Calculated properties

We ran r2SCAN+rVV10 on triclinic Ta2InBiO8 (P-1) and found that its mass per unit volume is 8.93 g cm⁻³, its energy relative to the most stable decomposition products is 27 meV per atom and its E_coh is 6.28 eV/atom.